Computed values

optB86b-vdW on r2SCAN geometries gives migration of the germanium interstitial in WC (P-6m2) (remark: not checked against measurements) an activation energy for migration within the (001) plane of 1.54 eV, an upper limit on the migration energy for diffusion in all three dimensions of 5.00 eV, a solution energy at the highest saddle point, relative to bulk Ge of 10.34 eV, an energy cost of the true interstitial over the most stable form, where it replaces a host atom on its site of 0.34 eV and a direct interstitial hopping barrier (no intermediate substitutional configuration) of 4.56 eV. RPBE gives diffusion of the pair of substitutional Cu and a vacancy on Al sites in bulk L12 Al3Sc (remark: not checked against measurements) an activation energy for migration of 1.01 eV. r2SCAN+rVV10 gives diffusion of the interstitial C in bulk tetragonal MoSi2 (remark: the same calculation in r2SCAN missed its lab check) an activation energy for migration of 0.53 eV. r²SCAN gives sodium diffusion by exchange with a vacancy in Ru2Al3 (I4/mmm) (on Al's site, paired with a vacancy of Al) (remark: not checked against measurements; an upper bound; activation energies built on it missed their lab check) an activation energy for migration within the (001) plane of 1.38 eV, an upper limit on the migration energy for diffusion in all three dimensions of 3.77 eV and a highest transition-state energy among the impurity hops, referenced to the ground-state impurity–vacancy complex of 0.26 eV. HSE gives diffusion of the pair of substitutional As and a vacancy on Si sites along the Σ5 (001) twist grain boundary in diamond-cubic Si (charge 0) (remark: not checked against measurements; the saddle's electronic state is unsure) a migration energy barrier in the [310] direction of 2.21 eV, a lowest-direction migration energy relative to bulk of 1.04 eV and a migration barrier in the easiest direction minus the bulk's, plus the segregation energy of -1.11 eV. RPBE predicts that diffusion of the Si vacancy along the coincidence interface of C54 TiSi2(001) with Ta-terminated WC-type TaN(0001) (matched at 7:19 surface cells, rotated by 4.2°, TaN strained by -1.2% and -1.8%, with a the shortest axis and c the longest) (remark: the same calculation in r2SCAN missed its lab check; an idealized interface) has a migration energy barrier in the [110] direction of 0.49 eV, an E_m in the plane, perpendicular to [110] of 0.49 eV, a lowest-direction migration energy relative to bulk of 0.09 eV and a migration barrier in the easiest direction minus the bulk's, plus the segregation energy of -1.09 eV. RPBE gives diffusion of the pair of substitutional S and a vacancy on Si sites along the coincidence interface of Si-terminated CoSi2(111) with β-Si3N4(0001) (matched at 4:1 surface cells, rotated by 0°, Si3N4 strained by -1.2% and -1.2%) (remark: the same calculation in r2SCAN missed its lab check; an idealized interface; depends on the coverage, as the cell is narrow) a migration energy barrier in the [-101] direction of 1.72 eV, a migration energy barrier in the [1-21] direction of 1.72 eV, a lowest-direction migration energy relative to bulk of -0.01 eV and a migration barrier in the easiest direction minus the bulk's, plus the segregation energy of -0.54 eV. RPBE predicts that diffusion of the N vacancy along the Σ5 (210)[001] symmetric tilt grain boundary in rock-salt TiN (remark: not checked against measurements) has a migration energy barrier in the [001] direction of 2.33 eV, a migration energy barrier in the [1-20] direction of 2.60 eV, a lowest-direction migration energy relative to bulk of -1.00 eV and a migration barrier in the easiest direction minus the bulk's, plus the segregation energy of -1.00 eV. optB86b-vdW on r2SCAN geometries gives migration of the osmium interstitial in NbB2 (P6/mmm) (remark: not checked against measurements) an activation energy for migration within the (001) plane of 3.71 eV, an upper limit on the migration energy for diffusion in all three dimensions of 4.06 eV, a solution energy at the highest saddle point, relative to bulk Os of 11.13 eV, an energy cost of the true interstitial over the most stable form, where it replaces a host atom on its site of 3.22 eV and a direct interstitial hopping barrier (no intermediate substitutional configuration) of 0.50 eV. PBEsol on r2SCAN geometries gives magnesium diffusion by exchange with a vacancy in RuTi (Pm-3m) (on Ru's site, paired with a vacancy of Ru) (remark: not checked against measurements; an upper bound; activation energies built on it missed their lab check) an E_m (3D) of 4.16 eV and a highest transition-state energy among the impurity hops, referenced to the ground-state impurity–vacancy complex of 3.28 eV. RPBE on r2SCAN geometries gives migration of the iron interstitial in TaB2 (P6/mmm) (remark: not checked against measurements) an activation energy for migration within the (001) plane of 2.95 eV, an upper limit on the migration energy for diffusion in all three dimensions of 3.20 eV, a solution energy at the highest saddle point, relative to bulk Fe of 7.18 eV, an energy cost of the true interstitial over the most stable form, where it replaces a host atom on its site of 2.59 eV and a direct interstitial hopping barrier (no intermediate substitutional configuration) of 0.36 eV. PBEsol on r2SCAN geometries predicts that Mo migration by the interstitial mechanism in Pd2Si (P-62m) (remark: not checked against measurements; a lower, disordered structure isn't counted; the whole cell distorts, so it may depend on the cell's size) has an activation energy for migration within the (001) plane of 2.01 eV and a solution energy at the highest saddle point, relative to bulk Mo of 4.47 eV. optB86b-vdW on r2SCAN geometries predicts that magnesium diffusion by exchange with a vacancy in Zr (P63/mmc) (on Zr's site, paired with a vacancy of Zr) (remark: not checked against measurements) has an activation energy for migration within the (001) plane of 0.67 eV, an upper limit on the migration energy for diffusion in all three dimensions of 0.67 eV, a highest transition-state energy among the impurity hops, referenced to the ground-state impurity–vacancy complex of 0.69 eV and a solute–vacancy binding enthalpy at 0 K (positive when the pair is bound) of 0.03 eV. r²SCAN gives migration of the chromium interstitial in V2N (P-31m) (remark: not checked against measurements) an activation energy for migration within the (001) plane of 1.21 eV, an E_m (3D) of 1.45 eV and a solution energy at the highest saddle point, relative to bulk Cr of 6.01 eV. RPBE on r2SCAN geometries predicts that migration of the bismuth interstitial in Ta4N5 (I4/m) (remark: not checked against measurements; a lower path may be missing) has a diffusion barrier along [001] of 4.53 eV, an upper limit on the migration energy for diffusion in all three dimensions of 4.78 eV, a solution energy at the highest saddle point, relative to bulk Bi of 12.22 eV and a direct interstitial hopping barrier (no intermediate substitutional configuration) of 4.33 eV. PBEsol on r2SCAN geometries predicts that potassium diffusion by exchange with a vacancy in W2C (P-31m) (on W's site, paired with a vacancy of W) (remark: not checked against measurements; activation energies built on it missed their lab check) has an E_m (3D) of 4.84 eV and a highest transition-state energy among the impurity hops, referenced to the ground-state impurity–vacancy complex of 4.84 eV. HSE06 on r2SCAN geometries gives migration of the cobalt interstitial in ZrC (Fm-3m) (remark: not checked against measurements; a hybrid on so coarse a k-mesh is unreliable in a metal) an E_m (3D) of 1.07 eV. optB86b-vdW on r2SCAN geometries gives Mg migration by the vacancy mechanism in Nb2N (P-31m) (on Nb's site, paired with a vacancy of Nb) (remark: not checked against measurements; activation energies built on it missed their lab check) an activation energy for migration within the (001) plane of 3.21 eV, an upper limit on the migration energy for diffusion in all three dimensions of 3.64 eV and a highest transition-state energy among the impurity hops, referenced to the ground-state impurity–vacancy complex of 1.47 eV. r²SCAN predicts that platinum diffusion by exchange with a vacancy in V2AlC (P63/mmc) (on Al's site, paired with a vacancy of Al) (remark: not checked against measurements; activation energies built on it missed their lab check) has an activation energy for migration within the (001) plane of 1.00 eV and a highest transition-state energy among the impurity hops, referenced to the ground-state impurity–vacancy complex of 1.00 eV. RPBE on r2SCAN geometries predicts that lanthanum diffusion by exchange with a vacancy in Ti2AlN (P63/mmc) (on Al's site, paired with a vacancy of Al) (remark: not checked against measurements; activation energies built on it missed their lab check) has an activation energy for migration within the (001) plane of 1.13 eV and a highest transition-state energy among the impurity hops, referenced to the ground-state impurity–vacancy complex of 1.13 eV. HSE gives F migration by the interstitial mechanism in zinc-blende GaSb (F-43m) (path: the lowest for long-range travel, charge -1) (remark: not checked against measurements) a migration energy barrier of 0.66 eV, a pressure derivative of the migration barrier, dE_m/dP of 1.0 Å³, a strain derivative of the migration barrier for biaxial strain in the (001) plane (tensile positive) of -4 meV/%, a min. dE_m/dε over orientations (uniaxial stress ∥ [110], tensile ε > 0) of -23 meV/% and a highest change in migration barrier per unit tensile strain over all orientations, uniaxial stress along [110] of 19 meV/%. optB86b-vdW on r2SCAN geometries predicts that lithium diffusion by exchange with a vacancy in RuSi (Pm-3m) (on Si's site, paired with a vacancy of Si) (remark: not checked against measurements; activation energies built on it missed their lab check) has an E_m (3D) of 2.17 eV and a highest transition-state energy among the impurity hops, referenced to the ground-state impurity–vacancy complex of 2.17 eV. RPBE predicts that diffusion of the interstitial C along the Σ5 (210)[001] symmetric tilt grain boundary in fluorite NiSi2 (remark: not checked against measurements) has a migration energy barrier in the [001] direction of 1.90 eV, a migration energy barrier in the [1-20] direction of 1.90 eV, a lowest-direction migration energy relative to bulk of 1.45 eV and a migration barrier in the easiest direction minus the bulk's, plus the segregation energy of -1.00 eV. RPBE predicts that diffusion of the interstitial O along the coincidence interface of Si-terminated NiSi2(111) with Ta-terminated WC-type TaN(0001) (matched at 7:12 surface cells, rotated by 10.9°, TaN strained by -1% and -1%) (remark: the same calculation in r2SCAN missed its lab check; an idealized interface) has a migration energy barrier in the [-101] direction of 1.74 eV, a migration energy barrier in the [1-21] direction of 1.74 eV, a lowest-direction migration energy relative to bulk of 0.91 eV and a migration barrier in the easiest direction minus the bulk's, plus the segregation energy of -0.97 eV. GGA-PBEsol gives Ar migration by the interstitial mechanism in wurtzite BeO (P63mc) (path: the lowest for long-range travel, charge 0) (remark: not checked against measurements) a migration energy barrier of 1.12 eV. PBEsol on r2SCAN geometries gives bismuth diffusion by exchange with a vacancy in ZrN (Fm-3m) (on Zr's site, paired with a vacancy of Zr) (remark: not checked against measurements; activation energies built on it missed their lab check) an E_m (3D) of 4.39 eV and a highest transition-state energy among the impurity hops, referenced to the ground-state impurity–vacancy complex of 2.23 eV. r2SCAN+rVV10 gives diffusion of the interstitial O along the coincidence interface of tetragonal MoSi2(110) with two sheets of graphene (matched at 4:13 surface cells, rotated by 13.9°, graphene strained by 2.1% and 1.8%) (remark: the same calculation in r2SCAN missed its lab check; an idealized interface) a migration energy barrier in the [-111] direction of 0.59 eV, an E_m in the plane, perpendicular to [-111] of 0.59 eV, a lowest-direction migration energy relative to bulk of -0.27 eV and a migration barrier in the easiest direction minus the bulk's, plus the segregation energy of -4.65 eV. GGA-PBEsol predicts that the W adatom on Si/W-terminated C11b WSi2(103) (ideal cut) (remark: the same calculation in r2SCAN missed its lab check on pure metals' adatoms; its lowest form is W on Si's site plus Si adatom; this ideal face wouldn't be stable in equilibrium) has an activation energy for migration along [010] of 0.48 eV, a ΔE_mig (∥ [010], relative to lowest metastable state on path) of 0.35 eV and a TS energy along [010] relative to the unreconstructed defect of 0.08 eV. RPBE on r2SCAN geometries predicts that calcium diffusion by exchange with a vacancy in Nb4N3 (I4/mmm) (on Nb's site, paired with a vacancy of Nb) (remark: not checked against measurements; activation energies built on it missed their lab check) has an activation energy for migration within the (001) plane of 3.29 eV, an upper limit on the migration energy for diffusion in all three dimensions of 4.34 eV and a highest transition-state energy among the impurity hops, referenced to the ground-state impurity–vacancy complex of 3.02 eV. GGA-PBEsol predicts that migration of the potassium interstitial in rhombohedral LaAlO3 (R-3c) (path: the lowest for long-range travel, charge +1) (remark: not checked against measurements) has a migration energy barrier of 1.43 eV. PBEsol on r2SCAN geometries gives migration of the beryllium interstitial in TaC (Fm-3m) (remark: not checked against measurements) an E_m (3D) of 2.36 eV and a solution energy at the highest saddle point, relative to bulk Be of 5.85 eV. r²SCAN predicts that potassium diffusion by exchange with a vacancy in Al (Fm-3m) (on Al's site, paired with a vacancy of Al) (remark: not checked against measurements) has an E_m (3D) of 1.00 eV, a highest transition-state energy among the impurity hops, referenced to the ground-state impurity–vacancy complex of 1.00 eV and a solute–vacancy binding enthalpy at 0 K (positive when the pair is bound) of 0.86 eV.